Crystal; Symmetry; System; Theory; Remark; Density of states within about 0.2 eV of the Fermi energy [states/eV per atom]
SnAu; Pm-3m; (110) surface, 12.3 Å film; MS0; -; 0.410
Zr2TaS6; C2/m; sheet, 2 layers; r2SCAN; -; 0.333
Pd8CuIn2; C2/m; (100) surface, 6.7 Å film; r2SCAN; -; 0.624
Y2SbTe; P4/mmm; (110) surface, 15.3 Å film; PBEsol; doubtful; 0.419